Calculated properties

r2SCAN run on Mg2ZnReN4 (space group Pmn21, No. 31) finished: formation energy = -0.57 eV per atom
r²SCAN+rVV10 run on KTa(PO4)2 (space group C2/m, No. 12) finished: formation energy = -2.69 eV per atom
r²SCAN+rVV10 run on Ca3Al2As4 (space group Pnnm) finished: formation energy = -1.15 eV per atom
r²SCAN+rVV10 run on Ga2TeSe4 (space group I4/m, No. 87) finished: formation energy = -0.51 eV per atom
r2SCAN run on YGaH (space group Cmcm, No. 63) finished: formation energy = -0.75 eV per atom
HSE06+D3 run on Li2Ca2Se3 (space group R-3m, No. 166) finished: formation energy = -1.96 eV per atom
r2SCAN run on TbSc4S5 (space group C2/m) finished: formation energy = -2.13 eV per atom
HSE06 run on Li2Cd2GePo5 (space group C2, No. 5) finished: formation energy = -0.42 eV per atom
r²SCAN+rVV10 run on tellurium(IV) oxide (space group Pnma, No. 62) finished: formation energy = -1.05 eV per atom; vs measured: TeO2 (P41212): formation enthalpy -325.5 kJ/mol (298 K)
r2SCAN run on SrLa4Ti4O15 (space group P-3c1, No. 165) finished: formation energy = -3.60 eV per atom
r2SCAN run on Sr2AgPI2 (space group P63/mmc, No. 194) finished: formation energy = -1.40 eV per atom
r2SCAN run on BaIrTlH6 (space group F-43m, No. 216) finished: formation energy = -0.43 eV per atom
r2SCAN run on NaYSi2 (space group Amm2, No. 38) finished: formation energy = -0.43 eV per atom
r²SCAN+rVV10 run on AuGe2SbTe4 (space group Cmmm) finished: formation energy = -0.02 eV per atom
r²SCAN+rVV10 run on Sr4H4I3Br (space group Pmm2, No. 25) finished: formation energy = -1.44 eV per atom
rev-vdW-DF2 run on SnI4 (space group P-43m) finished: formation energy = -0.28 eV per atom; vs measured: SnI4 (cubic, Pa-3): formation enthalpy -206.3 kJ/mol (298 K)
r2SCAN run on Hf4ON4 (space group I4/m) finished: formation energy = -2.15 eV per atom
r2SCAN run on Ba2ZnS3 (space group Pnma, No. 62) finished: formation energy = -1.96 eV per atom
r²SCAN+rVV10 run on PbSnOF2 (space group C2/m, No. 12) finished: formation energy = -2.04 eV per atom
r2SCAN run on ScAl3O6 (space group Cm) finished: formation energy = -3.39 eV per atom
r2SCAN run on Cs2Au3Zn3 (space group P3m1) finished: formation energy = -0.27 eV per atom
r²SCAN+rVV10 run on 3R-Nb2CS2 finished: formation energy = -1.02 eV per atom
r2SCAN run on Ba2Mo3N7 (space group P-421m, No. 113) finished: formation energy = -0.81 eV per atom
r2SCAN run on CeIr2Al (space group R-3m, No. 166) finished: formation energy = -0.96 eV per atom
HSE06 run on spinel zinc aluminum selenide finished: formation energy = -0.96 eV per atom
r2SCAN run on Li3RhH4 (space group Pmmm, No. 47) finished: formation energy = -0.41 eV per atom
PBEsol run on Ca4Cu3IrN4 (space group Cmmm, No. 65) finished: formation energy = -0.63 eV per atom
r2SCAN run on CeTh2O6 (space group I4/mmm) finished: formation energy = -4.03 eV per atom
r2SCAN run on AcAuPb (space group P63mc, No. 186) finished: formation energy = -0.80 eV per atom
r²SCAN+rVV10 run on PtPoTe (space group P-3m1, No. 164) finished: formation energy = -0.35 eV per atom
r²SCAN+rVV10 run on RbAuP (space group P4/nmm, No. 129) finished: formation energy = -0.37 eV per atom
r²SCAN+rVV10 run on BaIBr2 (space group C2/m) finished: formation energy = -1.85 eV per atom